Computed values

r2SCAN gives PdFe8Pt3 (P2/m) a longitudinal sound speed in the polycrystalline material of 4.665 km s⁻¹, a polycrystalline shear wave velocity of 2.030 km s⁻¹ and a Debye temperature from elastic constants of 287.6 K.
r2SCAN predicts that MnSb₂Ti (P-3m1) (on the lattice of MnHfSb2) has a longitudinal sound speed in the polycrystalline material of 4.077 km s⁻¹, a polycrystalline shear wave velocity of 2.466 km s⁻¹ and a Debye temperature from elastic constants of 283.7 K.
PBEsol predicts that Al₂OTi₆ (Fm-3m) has a longitudinal sound speed in the polycrystalline material of 7.135 km s⁻¹, a polycrystalline shear wave velocity of 3.777 km s⁻¹ and a Debye temperature from elastic constants of 513.3 K.
PBEsol predicts that MnNi₅Zn₆ (Immm) has a longitudinal sound speed in the polycrystalline material of 5.288 km s⁻¹, a polycrystalline shear wave velocity of 2.683 km s⁻¹ and a Debye temperature from elastic constants of 393.9 K.
PET-OMAD-S (machine-learned potential) predicts that α′-Ag3In (Pm-3m) has a longitudinal sound speed in the polycrystalline material of 3.448 km s⁻¹, a polycrystalline shear wave velocity of 1.431 km s⁻¹ and a Debye temperature from elastic constants of 184.8 K.
MACE-MPA-0 (machine-learned potential) predicts that Li6PO5Br (F-43m) has a longitudinal sound speed in the polycrystalline material of 6.486 km s⁻¹, a polycrystalline shear wave velocity of 3.598 km s⁻¹ and a Debye temperature from elastic constants of 529.3 K.
PBEsol gives CCsN (Cc) (at 0.5 GPa) (remark: doubtful) a longitudinal sound speed in the polycrystalline material of 2.556 km s⁻¹, a polycrystalline shear wave velocity of 1.083 km s⁻¹ and a Debye temperature from elastic constants of 118.2 K.
MACE-MPA-0 (machine-learned potential) gives SrTlO3 (Pm-3m) (on the lattice of BaTlO3) a longitudinal sound speed in the polycrystalline material of 3.980 km s⁻¹, a polycrystalline shear wave velocity of 2.009 km s⁻¹ and a Debye temperature from elastic constants of 262.6 K.